Computed values

SiH4 adsorbed on GaN(0001), with three Cl for every four top Ga atoms, coverage 0.95 per nm², intact
functional: r2SCAN+rVV10
remark: not checked against measurements; the slab has an unscreened polarization field
electronic adsorption energy ΔE_ads, exothermic negative: -0.15 eV

bare Pt(111) surface, one impact of a neutral 14.3 eV Xe atom, incident at 45° from the normal, on a line that passes 1.61 Å from Pt at the top and 1.20 Å from Pt at the top, slab at 0 K, depths below the host's highest atom, negative above it
functional: r2SCAN molecular dynamics
remark: one trajectory, not a mean
instantaneous projectile kinetic energy (t = 90.1 fs): 9.98 eV
instantaneous projectile kinetic energy (t = 104.3 fs): 7.56 eV
instantaneous projectile kinetic energy (t = 128.4 fs): 7.35 eV
instantaneous projectile kinetic energy (t = 186 fs): 8.18 eV
instantaneous projectile kinetic energy (t = 242.2 fs): 8.14 eV
instantaneous projectile kinetic energy (t = 279.9 fs): 8.09 eV

gas-phase reaction SiHCl₃ + HCOOH → SiCl₃OCHO + H₂
functional: CCSD(T)//ωB97X-D3(BJ)
remark: the same calculation in ωB97M-V missed its lab check on activation energies
298 K activation enthalpy for the singlet channel measured from the separated-reactant asymptote: 104.2 kJ mol⁻¹

zinc telluride (ZnTe) (No. 216), glide on (111) with slip vector 1/2[1-10], in the shuffle set, under 2% tensile biaxial strain in the plane
functional: r2SCAN
remark: not checked against measurements
unstable stacking-fault energy, relaxed only along the normal: 792 mJ/m²
position of the unstable stacking fault as a fraction of the slip vector (normal relaxation only): 0.5
maximum restoring stress, relaxation along the plane normal only: 6.09 GPa

gaseous SeO2F, name: fluorodioxoselenium
functional: binary-encounter-Bethe (BEB) theory on Hartree-Fock orbitals with an ωB97M-V threshold
remark: not checked against measurements; its ionization threshold is unsure
12 eV total electron ionisation (EI) cross-section: 0.00139 Å²
15 eV total electron ionisation (EI) cross-section: 0.180 Å²
20 eV total electron ionisation (EI) cross-section: 0.962 Å²
30 eV total electron ionisation (EI) cross-section: 2.86 Å²
50 eV total electron ionisation (EI) cross-section: 4.93 Å²
70 eV total electron ionisation (EI) cross-section: 5.75 Å²

twin boundary on (111) in C54 TiSi₂, with a the shortest axis and c the longest
functional: PBEsol + Landauer transport
remark: the same calculation in r2SCAN missed its lab check on pure metals' clean boundaries
ASR (area-specific resistance): 1.63 fΩ m²
mean reflection coefficient for electrons: 51.1 %
Landauer G/A: 0.3125 ×10¹⁵ S/m²

hydroxylated wurtzite ZnO(0001), with 5.6 bridging OH per nm², etch step *Zn + *OH + HBr(g) → *Zn-Br + H2O(g) (HBr turning OH into H2O), 1.08 nm² cell
functional: r2SCAN+rVV10
remark: not checked against measurements; a better way to the gas may need less; no saddle was found; the polar slab has an unscreened field
overall reaction barrier, taken as the greatest climb from any state to a later one on the energy profile including desorption: 1.18 eV

amorphous Ta2O5 with 4.7 OH per nm², reaction Ru(tmm)(CO)3 → Ru(tmm)(CO)2* + CO (Ru(tmm)(CO)3 = tricarbonyl(trimethylenemethane)ruthenium) at a full inhibitor layer of acetylacetone (enol) (bound by Hacac + OH* → C5H7O2* + H2O; 3.1 per nm²), 1.27 nm² cell
functional: rev-vdW-DF2//r2SCAN+rVV10
remark: not checked against measurements; an unconfirmed saddle; one patch of a glass that a learned potential made; the slab has a lower form
TS energy relative to separated reactants: 1.38 eV
activation energy Ea referenced to the adsorbed state: 2.01 eV
change in transition-state energy due to the inhibitor (inhibited − uninhibited, most favorable site on each): 0.50 eV

otherwise H-terminated Si(001)-(2×1), reaction C(CH3)3* → H* + CH2C(CH3)2(g) (β-hydride elimination; the group's β H atom goes to the Si atom that bore the alkyl) at the two atoms of one dimer (Si-C(CH3)3 and Si-H), 2.36 nm² cell
functional: RPBE//r2SCAN+rVV10
remark: not checked against measurements
ΔE to the non-interacting products (reaction energy): 0.36 eV

gaseous RuCpCl, name: chloro(cyclopentadienyl)ruthenium
functional: ωB97M-V//ωB97X-D3(BJ)
remark: not checked against measurements
first vertical ionization energy: 7.95 eV
IE_ad: 7.79 eV
vertical electron affinity: 0.52 eV

wurtzite-structure AlN containing 4.17 at.% gallium and 4.17 at.% lutetium relative to total cations, stress-free, one quasi-random Al44Ga2Lu2N48 cell, single domain
functional: PBEsol
remark: the same calculation in r2SCAN+rVV10 missed its lab check
d33 piezoelectric coefficient: 6.7 pm/V
d31 piezoelectric coefficient: -2.8 pm/V
d15 piezoelectric coefficient: -3.3 pm/V
d33,f (clamped film, along c): 4.83 pm/V

CsCl-type YAl
functional: RPBE + Boltzmann transport with electron-phonon scattering
remark: the same calculation in r2SCAN missed its lab check; the phonons aren't converged
intrinsic (phonon-limited) resistivity ρ at 295 K: 22.0 uOhm cm
EMFP at 295 K (ρλ product / phonon-limited resistivity): 9.74 nm

gas-phase dissociative electron attachment e⁻ + ReMe3 → ReMe2 + CH3⁻
functional: B2GP-PLYP-D3(BJ)//ωB97X-D3(BJ)
remark: not checked against measurements
thermodynamic energy threshold E_thr at 0 K: 2.67 eV

methylated a-SiO₂ (SiOCH model) with 2.8 Si-CH₃ and 1.4 OH per nm², reaction O-H* + Ru(PhEt)(Et-chd) → O-Ru(Et-chd)(PhEt·H)* (Ru(PhEt)(Et-chd) = (1-ethyl-1,4-cyclohexadiene)(ethylbenzene)ruthenium), 1.45 nm² cell
functional: r2SCAN+rVV10
remark: not checked against measurements; one patch of a glass that a learned potential made; the slab may have a lower form
reaction energy with the products still adsorbed, referenced to the separated reactants: -0.40 eV

m-HfO₂, Si_Hf–V_O, charge +1, spin 1/2, on the O site with 3 Hf at a mean 2.08 Å, about C1 symmetry, nucleus: O with 4 Hf at 2.11 to 2.30 Å, 2.11 Å from the atom with the most spin
functional: r2SCAN on HSE06 geometries
remark: this charge is never the stable one; in a test radical the isotropic part was over 25% off the all-electron value
¹⁷O isotropic hyperfine coupling constant: -13.1 MHz
anisotropic ¹⁷O hyperfine coupling constant b (A∥ = a + 2b): -1.95 MHz

gas-phase protolysis SiH3N(CH3)2 + CH3OH → SiH2(N(CH3)2)(OCH3) + H2
functional: ωB97X-D3(BJ)
d(Si–O) of the new bond in the first product: 1.65 Å
MBO(Si–O) for the new bond in the first product: 1.14
Si Hirshfeld charge (first product): 0.41 e
bond length d_H-H (new bond in product 2): 0.76 Å
order of the new H–H bond in the second reaction product from Mayer analysis: 1.00

wurtzite AlN doped with 16.7% La on the cation sites, (0001) film at -2% biaxial strain, one quasi-random Al40La8N48 cell, single domain
functional: r2SCAN
remark: not checked against measurements
elastic tensor component C11: 307 GPa
elastic tensor component C12: 153 GPa
elastic tensor component C13: 109 GPa
elastic tensor component C33: 336 GPa
elastic tensor component C44: 75 GPa

zinc-blende AlAs (F-43m), In on Al's site, with the pure elements as reservoirs
functional: rev-vdW-DF2 with HSE06 band edges
remark: not checked against measurements
defect formation energy at mid-gap: 0.81 eV
stable charge state q at midgap EF: 0.00 e

gaseous Ir(SiH3), name: (silyl)iridium
functional: binary-encounter-Bethe (BEB) theory on Hartree-Fock orbitals with an ωB97M-V threshold
remark: not checked against measurements; Hartree-Fock's electronic state may differ from DFT's
electron-impact ionization rate constant (Maxwellian EEDF, Te = 2 eV): 5.4e-16 m³/s
electron-impact ionization rate constant (Maxwellian EEDF, Te = 3 eV): 3.8e-15 m³/s
electron-impact ionization rate constant (Maxwellian EEDF, Te = 5 eV): 2.1e-14 m³/s
electron-impact ionization rate constant (Maxwellian EEDF, Te = 10 eV): 9.6e-14 m³/s

the gas-phase dissociative ionization e⁻ + ZrCl3(NSi2H6) → ZrCl3 + NSi2H6⁺ (rearranged) + 2 e⁻
functional: PBE0-D3(BJ)//ωB97X-D3(BJ)
remark: not checked against measurements
thermodynamic energy threshold E_thr at 0 K: 10.40 eV

dissociation of adsorbed CHCHCHCHCC into adsorbed CCHCHCHCC and H on Mo(111)
functional: harmonic transition-state theory on optB88-vdW//rev-vdW-DF2
remark: the same calculation in rev-vdW-DF2 missed its lab check on barriers
decadic logarithm of the forward rate coefficient in s⁻¹ at 200 °C: 10.9
decadic logarithm of the forward rate coefficient in s⁻¹ at 300 °C: 11.2
decadic logarithm of the forward rate coefficient in s⁻¹ at 400 °C: 11.4
log10 of the reverse rate constant in s⁻¹ at 300 °C, per site at unit coverages: 5.8

low-density amorphous InGaZnO₄ (5.53 g/cm³), Ga atom (neighbours O at 1.86, 1.91, 2.02 and 2.05 Å; H at 1.72 Å; nearest metal Zn at 2.63 Å; 1.72 Å from the defect) at an O vacancy holding one H (charge +1; as H on metal; the missing O was bonded to 1 Ga and 3 Zn; nearest metals Ga at 1.9 Å, Zn at 2.1 Å, Zn at 2.7 Å, Zn at 3.3 Å and Zn at 3.4 Å)
functional: r2SCAN ΔSCF
remark: not checked against measurements; a learned potential made the glass; without the cell's charged background, about 0.2 eV higher per unit of positive charge
Ga 2p XPS binding energy shift vs. the mean over Ga atoms in the defect-free film: 0.28 eV

gas-phase protolysis Ir(MeCp)(cod) + CH3OH → Ir(CH3O)(cod) + MeCpH, MeCpH: 1-methylcyclopentadiene, cod: 1,5-cyclooctadiene
functional: transition-state theory with Eckart tunneling on ωB97M-V//ωB97X-D3(BJ)
remark: this method missed its lab check on rates; part of the path wasn't followed, so the barrier may be higher
log10 rate constant (cm3 molecule-1 s-1, 100 °C, high-P limit): -35.2
log10 rate constant (cm3 molecule-1 s-1, 200 °C, high-P limit): -29.4
log10 rate constant (cm3 molecule-1 s-1, 300 °C, high-P limit): -26.0
log10 rate constant (cm3 molecule-1 s-1, 400 °C, high-P limit): -24.1

amorphous In-Ga oxide (In:Ga = 2:1), O atom (bonded to 1 In and 2 Ga; 3.72 Å from the defect) at interstitial H (charge +1; as a hydroxyl; nearest metals Ga at 2.3 Å, Ga at 2.5 Å, In at 2.7 Å, In at 3.1 Å and In at 3.3 Å)
functional: r2SCAN
remark: such values missed their lab check; a learned potential made the glass; includes a lasting rearrangement of the glass
¹⁷O C_Q: 5.87 MHz
EFG asymmetry parameter η: 0.52